Compound  Space group  Functional  Result
La6Ir2PtN  P21/c  r²SCAN  minimum La–N interatomic distance 2.53 Å; minimum La–Ir interatomic distance 2.81 Å; minimum La–Pt interatomic distance 2.86 Å
LaRhAsN  P4/nmm  r²SCAN  minimum As–N interatomic distance 1.87 Å; minimum La–N interatomic distance 2.38 Å; minimum Rh–As interatomic distance 2.43 Å
Nb2Zr  I4/mmm  r²SCAN  shortest Nb–Nb distance 2.77 Å; minimum Zr–Nb interatomic distance 3.05 Å
ordered Ba1.5Sr0.5PaN3  C2/m  r²SCAN  minimum Pa–N interatomic distance 2.14 Å; minimum Ba–N interatomic distance 2.66 Å; minimum Sr–N interatomic distance 2.69 Å
TlAsP2Se6  P2_1  r2SCAN+rVV10  minimum P–Se interatomic distance 2.12 Å; minimum As–Se interatomic distance 2.47 Å; minimum Tl–Se interatomic distance 3.27 Å
Ag5MgY6  Immm  r²SCAN  minimum Y–Ag interatomic distance 3.07 Å; minimum Y–Mg interatomic distance 3.20 Å
Ca9B2C4Cl8  Cmcm  r²SCAN  minimum B–C interatomic distance 1.45 Å; minimum Ca–B interatomic distance 2.46 Å; minimum Ca–C interatomic distance 2.47 Å; minimum Ca–Cl interatomic distance 2.72 Å
Co4Zr2P3  P-62m  r²SCAN  minimum Co–P interatomic distance 2.11 Å; minimum Zr–P interatomic distance 2.55 Å
Ba2CmTiO6  Fm-3m  r²SCAN  minimum Ti–O interatomic distance 1.97 Å; shortest Cm–O bond length 2.22 Å; minimum Ba–O interatomic distance 2.97 Å
reppiaite (Mn5V2O12H4)  -  r2SCAN+U  minimum O–H interatomic distance 0.97 Å; minimum V–O interatomic distance 1.72 Å; minimum Mn–O interatomic distance 2.09 Å
CaCu2P4O14  P-1  r²SCAN  minimum P–O interatomic distance 1.48 Å; minimum Cu–O interatomic distance 1.82 Å; minimum Ca–O interatomic distance 2.25 Å
Al3Sc5  C2/m  r²SCAN  shortest Al–Al distance 2.74 Å; minimum Sc–Al interatomic distance 2.86 Å
Al3Ni12Zr  P4/mmm  r²SCAN  minimum Ni–Al interatomic distance 2.48 Å; shortest Ni–Ni distance 2.48 Å; minimum Zr–Ni interatomic distance 2.55 Å
Zn6Ce2Ge3  P-62m  r²SCAN  shortest Zn–Zn distance 2.49 Å; minimum Zn–Ge interatomic distance 2.52 Å; minimum Ce–Ge interatomic distance 3.14 Å
MnMgF4  C2/c  r2SCAN+U  minimum Mg–F interatomic distance 1.95 Å; minimum Mn–F interatomic distance 2.12 Å
Rb2Ge2O3  I2_13  r²SCAN  minimum Ge–O interatomic distance 1.87 Å; minimum Rb–O interatomic distance 2.99 Å
Sc8As3PS3  R-3m  r²SCAN  minimum Sc–P interatomic distance 2.59 Å; minimum Sc–S interatomic distance 2.64 Å; minimum Sc–As interatomic distance 2.66 Å
IrBa4  I4_1/amd  r²SCAN  minimum Ba–Ir interatomic distance 2.99 Å
SnPd6Ba2B  R-3m  r²SCAN  minimum Pd–B interatomic distance 2.13 Å; minimum Pd–Sn interatomic distance 2.72 Å; minimum Ba–Pd interatomic distance 3.21 Å
Rh4Er3Ge13  Pm-3n  r²SCAN  minimum Rh–Ge interatomic distance 2.47 Å; shortest Ge–Ge distance 2.61 Å; minimum Er–Ge interatomic distance 3.09 Å
AuPd3Ba6  P2_1/m  r²SCAN  minimum Ba–Pd interatomic distance 3.13 Å; minimum Ba–Au interatomic distance 3.39 Å
AlZnAg2Sr  Imm2  r²SCAN  minimum Ag–Zn interatomic distance 2.58 Å; minimum Zn–Al interatomic distance 2.65 Å; minimum Sr–Ag interatomic distance 3.37 Å
Y2AgGa3  P63/mmc  r²SCAN  shortest Ga–Ga distance 2.56 Å; minimum Ag–Ga interatomic distance 2.61 Å; minimum Y–Ga interatomic distance 3.04 Å
BiGa2Ca  P4/mmm  r²SCAN  minimum Ca–Bi interatomic distance 3.23 Å; shortest Ga–Ga distance 3.23 Å